Simulation summary

compound & case & method & nearest-neighbour Pb–Mo distance [Å] & deformation energy of the sheet [eV] \\
\hline
one Pb atom on free-standing single-layer 1H-MoS$_{2}$ with a lone substitutional Re on one Mo position & TS for passing through the sheet & r2SCAN+rVV10 & 2.85 & 7.98 \\